First-principles data

PBE+D3(BJ) gives In3GaSe4 [Pm] (-3.6% uniaxial strain along [100], other dimensions held) a calculated smallest direct gap of 0.582 eV.
HSE gives ScNiP [F-43m] a calculated smallest direct gap of 1.651 eV.